Within DFT-PBEsol, orthorhombic lanthanum orthotantalate is found to have an E_form of -3.33 eV per atom.
Within DFT-PBEsol, Eu3Zn6AsP5 (space group P31m) is found to have an E_form of -0.75 eV per atom.
Within WC, triclinic In₃AlGa₂P₅As (space group #1) (remark: doubtful: it includes the strain energy of another functional's geometry) is found to have an E_form of -0.30 eV per atom.
Within DFT-PBE, monoclinic CoNiGeSi (space group #4) is found to have an E_form of -0.32 eV per atom.
SnGeSi (space group Cm) was studied in rSCAN (remark: doubtful: it includes the strain energy of another functional's geometry), where its E_form equals 0.09 eV per atom.
rhombohedral Cd₂Al₄S₇O (space group #160) was studied in DFT (LDA) (remark: doubtful: it includes the strain energy of another functional's geometry), where its E_form equals -1.24 eV per atom.
Within rev-vdW-DF2, tetragonal Li₂AlGaI₈ (space group #121) is found to have an E_form of -0.88 eV per atom.
Within MACE-MPA-0 (machine-learned potential), LaNi2As2 (space group P4/nmm) is found to have an E_form of -0.87 eV per atom.